Computed values

HSE gives orthorhombic IrCo₃ in Imm2 (biaxially strained by -0.8% in the (001) plane) (remark: doubtful: the cells may be in different spin or electronic states, so their differences needn't come from the stated change) a magnetic moment of 1.67 μB/atom.
HSE predicts that tetragonal Ni₅LiP in P4/mmm (+1.5% uniaxial strain parallel to [110]) (remark: doubtful: the cells may be in different spin or electronic states, so their differences needn't come from the stated change) has a magnetic moment of 0.16 μB/atom.
DFT-LDA gives cubic Mn₃Ge in Pm3̄m (+3% axial strain along [001] at fixed cross-section) a magnetic moment of 1.21 μB/atom. In the lab, unstrained Mn3Ge (D0_22, I4/mmm) shows a saturation moment per atom of 0.23 μB (298 K, composition Mn3.4Ge).
vdW-DF2 gives monoclinic RhMnNi₂Se₈ in C2/m (P = 2 GPa) (remark: not the ground state) a magnetic moment of 0.21 μB/atom.
r²SCAN gives hexagonal RbVBr₃ in P6₃/mmc (+1.5% uniaxial strain parallel to [11̄00]) a magnetic moment of 0.60 μB/atom.
DFT-LDA predicts that VSn2S4Se2 in Cm (spins ferromagnetic) has a magnetic moment of 0.07 μB/atom.
HISS gives hexagonal VSe in P6₃/mmc (biaxially strained by -2.4% in the (101̄0) plane) (remark: not the ground state) a magnetic moment of 1.50 μB/atom.
HSE gives orthorhombic Zr₂CrMnCo₂ in Cmcm (remark: doubtful: the cell isn't fully relaxed) a magnetic moment of 1.45 μB/atom.
GGA-PBEsol gives trigonal Cr₂AsTe₆ in P3̄1m a magnetic moment of 0.48 μB/atom.
r²SCAN gives orthorhombic Sr₂V₂O₅ in Pmmm a magnetic moment of 0.31 μB/atom.
r²SCAN gives cubic Fe₁₃Sn₃ in Pm3̄m a magnetic moment of 2.12 μB/atom.
AM05 predicts that cubic TlMnF₃ in Pm3̄m has a magnetic moment of 0.00 μB/atom.
DFT-LDA predicts that trigonal RhCo₄Ni in P3m1 has a magnetic moment of 1.20 μB/atom.
optB88-vdW predicts that tetragonal Ru₂CoPt₄Cu in P4/mmm has a magnetic moment of 0.50 μB/atom.
vdW-DF2 gives cubic HfFe₄Al in F4̄3m (parallel spin alignment) a magnetic moment of 0.88 μB/atom.
HSE predicts that cubic CdCo₃V₄O₁₂ in Im3̄ (remark: doubtful: the run may have ended in a false, metastable or unconverged electronic or spin state) has a magnetic moment of 0.35 μB/atom.